First-principles data

| formula | symmetry | case | experiment | method | remark | result |
|---|---|---|---|---|---|---|
| Ta4AlC3 MAX phase | - | - | a = 3.09, c = 23.71 Å (β, 413 MAX phase) | r2SCAN | - | unit cell dimension a 3.124 angstrom; c-axis lattice parameter 24.173 angstrom |
| adsorbed CH3NC(CH3)NCH2 on Al/Co-terminated CoAl(110) | - | - | - | rev-vdW-DF2 | - | minimum adsorbate–surface C–Co distance 2.01 angstrom; minimum adsorbate–surface N–Al distance 1.94 angstrom; minimum adsorbate–surface N–Co distance 2.00 angstrom; length of the longest C-N bond within the adsorbed species 1.48 angstrom; d(C–C) in the adsorbate 1.51 angstrom |
| gas-phase electron-impact dissociative ionization GeCl2 + e⁻ → Cl⁺ + GeCl + 2e⁻ | - | - | - | CCSD(T)//ωB97X-D3(BJ) | not checked against measurements | thermochemical threshold at 0 K 16.92 eV |
| amorphous form of Ga2O3 | - | Ga atom (bonded to 4 O at 1.81 to 1.90 Å), defect-free, quenched sample 2 | - | LAK on r2SCAN geometries | such values missed their lab check; a learned potential made the glass | ⁷¹Ga NMR quadrupolar coupling parameter C_Q 26.7 MHz |
| the gas-phase reaction Si(OCH3)3(CH2CH2CH3) + Si(NH2)4 → Si(NH2)(OCH3)2(CH2CH2CH3) + Si(NH2)3(OCH3) | - | second reactant: a molecular model of an amino group; surface modeled: silicon nitride | - | transition-state theory with Eckart tunneling on PW6B95-D3(BJ)//ωB97X-D3(BJ) | not checked against measurements; a lower saddle may exist | log10(k_∞/cm³ molecule⁻¹ s⁻¹) at 100 °C -27.7; log10(k_∞/cm³ molecule⁻¹ s⁻¹) at 200 °C -25.6; log10(k_∞/cm³ molecule⁻¹ s⁻¹) at 300 °C -24.1; log10(k_∞/cm³ molecule⁻¹ s⁻¹) at 400 °C -23.1 |
| ruthenium monosilicide | #221 | B hopping between interstitial positions | - | PBEsol + harmonic transition-state theory on rescaled r2SCAN geometries and vibrations | not checked against measurements; most of the impurity would be trapped at vacancies, so a measured diffusivity would be lower | log10 of the diffusion coefficient in m²/s at 100 °C -27.7; log10 of the diffusion coefficient in m²/s at 400 °C -18.0; log10 of the diffusion coefficient in m²/s at 800 °C -13.6; activation energy for diffusion from the Arrhenius slope at 400 °C 1.61 eV; base-10 logarithm of the Arrhenius prefactor for diffusion in m²/s at 400 °C -6.0 |
| face-centered cubic metallic rhodium | - | substitutional Sb | - | PBEsol | this method missed its lab check | elastic dipole P, with P_ij = P δ_ij (positive for expansion of the host) 10.1 eV |
| monoclinic ZrO2, space group P21/c, doped with calcium (3.12% of cation sites) and containing 1.56% compensating oxygen vacancies | - | stress-free, one quasi-random Zr31CaO63 cell | - | HSE06 | not checked against measurements | shortest axis of the pseudocubic unit cell 5.160 angstrom; intermediate pseudocubic lattice constant 5.203 angstrom; pseudocubic long-axis length 5.330 angstrom |
| clean Ru(0001) vs. amorphous SiO2 with 4.1 OH/nm² | - | initial uptake of MoCl5 after the inhibitor acetylacetone (enol) (100 Pa; a layer with a one-molecule gap in each cell wherever it stays), precursor at 10 Pa | - | transition-state theory on r2SCAN+rVV10 (no better than guessing on published processes) | this method missed its lab check on sticking probabilities; first steps on ideal surfaces, not a film's selectivity; one patch of a glass that a learned potential made; the slab has a lower form; this approach missed its lab check on selectivity; uptake on Ru(0001) may be too high; uptake on SiO2 may be too low | decadic logarithm of the uptake rate ratio r(Ru(0001))/r(SiO2) at 250 °C 1.0; decadic logarithm of the uptake rate ratio r(Ru(0001))/r(SiO2) at 400 °C 1.8; decadic logarithm of the uptake rate ratio r(Ru(0001))/r(SiO2) at 550 °C 2.2 |
| a free-standing (112) film of 6 cation layers cut from anatase (I41/amd) TiO2 | - | with 3 HF taken up on each face per 29 Å² cell | - | one-shot HSE06 on r2SCAN+rVV10 orbitals and geometries | not checked against measurements; some molecules are loosely bound and turn easily; sensitive to the arrangement of H; one-shot gaps come out too wide in this compound; the k-mesh can miss a band edge | average bulk-based EA of the two surfaces 4.73 eV |
| S-site-doped 2H-WS2 (P63/mmc) with an atomic ratio Cl/(S + Cl) of 1.56% (5.7×10²⁰ cm⁻³) | - | bulk layered crystal, periodic array of neutral dopants, at the undoped r2SCAN+rVV10 lattice, no spin-orbit coupling | - | r2SCAN on r2SCAN+rVV10 geometries | not checked against measurements | energy shift upon doping of the lowest majority-spin level of the split conduction band minimum -0.148 eV; spectral weight of the lowest CBM-derived majority-spin level 27 %; 2nd-lowest majority-spin CBM sublevel shift (doped minus undoped) -0.057 eV; spectral weight of the second-lowest level into which the conduction band edge splits (majority spin) 58 % |
| a-In–Ga–Zn–O with cation ratio In:Ga:Zn = 4:2:3 | - | O atom (bonded to 2 In, 1 Ga and 1 Zn; 2.78 Å from the defect) at interstitial H (charge -1; as a hydroxyl; nearest metals Zn at 2.5 Å, In at 2.7 Å, In at 2.7 Å, In at 2.9 Å and Ga at 3.1 Å) | - | r2SCAN | such values missed their lab check; a learned potential made the glass; it may ionize in a larger cell; metals trap two of the electrons, and in HSE06 such forms are almost never as stable as charge +1 | ¹⁷O NMR quadrupolar coupling parameter C_Q -3.05 MHz; electric-field-gradient (EFG) asymmetry η 0.66 |